First-principles data

Crystal; System; Method; Remark; Smallest pseudocubic lattice constant [Å]; Intermediate axis length of the pseudocubic unit cell [Å]; max(a_pc, b_pc, c_pc) [Å]
Mg-doped tetragonal (P42/nmc) HfO2 with Mg on 6.25% of cation sites and compensating vacancies on 3.12% of O sites; coherent with the (111) plane of the polar phase at +2% biaxial strain, in its own most stable orientation, one SQS supercell (Hf30Mg2O62); r²SCAN+rVV10; "not checked against measurements; the tetragonal cell is distorted, and is tetragonal only on average"; 5.076; 5.082; 5.168
Hf0.5Zr0.5O2 in the monoclinic P21/c phase; coherent with the (111) plane of the polar phase at -1% biaxial strain, in its own most stable orientation, one SQS supercell (Hf16Zr16O64); r²SCAN+rVV10; "not checked against measurements; the monoclinic phase is strongly distorted"; 5.056; 5.168; 5.373
Ga-doped tetragonal (P42/nmc) ZrO2 with Ga on 6.25% of cation sites and compensating vacancies on 1.56% of O sites; coherent with the (111) plane of the polar phase at 0% biaxial strain, in its own most stable orientation, one SQS supercell (Zr30Ga2O63); LDA; not checked against measurements; 5.022; 5.033; 5.123
antipolar orthorhombic (Pbca) ZrO2 with Ce on 9.38% of the cation sites; stress-free, one quasi-random Zr29Ce3O64 cell; PBEsol; -; 5.066; 5.113; 5.270
monoclinic P21/c polymorph of ZrO2 doped with lanthanum (12.5% of metal sites, each cation plane normal to the polar phase's b axis filled before the adjacent one is started) and compensated by oxygen vacancies (3.12% of oxygen sites); relaxed lattice, Zr28La4O62 simulation cell; r2SCAN; not checked against measurements; 5.232; 5.249; 5.372
Hf0.5Zr0.5O2, tetragonal, S.G. P42/nmc, cation sites 3.12% In and 3.12% Ta; relaxed lattice parameters and positions (zero stress), one Hf15Zr15InTaO64 SQS, no configurational averaging; r²SCAN+rVV10; not checked against measurements; 5.064; 5.065; 5.200
HfO2, tetragonal, S.G. P42/nmc, cation sites 3.12% Ba and 6.25% Nb; relaxed lattice parameters and positions (zero stress), one Hf29Nb2BaO64 SQS, no configurational averaging; r2SCAN; "not checked against measurements; the tetragonal cell is distorted, and is tetragonal only on average"; 5.101; 5.102; 5.192
Y-doped tetragonal (P42/nmc) HfO2 with Y on 12.5% of cation sites and compensating vacancies on 3.12% of O sites; coherent with the (111) plane of the polar phase at 0% biaxial strain, in its own most stable orientation, one SQS supercell (Hf28Y4O62); r2SCAN; "not checked against measurements; the tetragonal cell is distorted, and is tetragonal only on average"; 5.129; 5.132; 5.136